With an independent-particle absorption spectrum (r2SCAN+rVV10, shifted to HSE06's gap), we obtain for ScInF6 (R-3) (gap: HSE06, wavelength: 589, thickness: 500) a calculated height of the onset of absorption above the band gap of 0.18 eV, a spread of the onset of absorption between polarisations of 0.09 eV, an absorption coefficient at 589 nm of 0.00 per μm, a limiting solar efficiency of a film 500 nm thick of 0.0 % and a Abbe number of 79.3.
With VASP (PBE, half hole), we obtain for the F–Si–O–Si(NH)–Br dimer structure under +2% strain a O 1s shift of -0.89 eV and a Si 2p shift of the left atom of 1.90 eV.
Calculations on the (111) surface of Cs2NaTlF6 (Fm-3m) with band alignment in G0W0 (on r2SCAN's bands) yield an ionisation energy by G0W0 of 8.74 eV and an electron affinity by G0W0 at the most stable face of 1.55 eV.
With DFT-r2SCAN, we obtain for magnesium selenate (I4_1/a, #88) a formation energy of -1.47 eV/atom. Experimentally, MgSeO4 (phase not stated) has a formation enthalpy of -968.51 kJ/mol (298 K).
Calculations on the (0 0 1) facet of CsPd2P2 (I4/mmm, #139) (terminated at a different atomic plane) with DFT-PBE yield a surface energy of 0.45 J/m2.
With r2SCAN, of the electrons alone, at long wavelengths, we obtain for PbZr3Si4O16 (P-4m2, #115) a refractive index of 2.018 and a birefringence of 0.008.
With DFT-HSE06, we obtain for Na2ZrI6 (R-3, #148) a calculated band gap of 2.64 eV.
Calculations on Ge_(1−x)Si_x (x = 50%) doped with 10^20 cm⁻³ Ga and grown at 700 °C with our DFT code (r2SCAN) (remark: in holes, at the solubility limit) yield a log10 of the doping limit per cm³ of 20.49.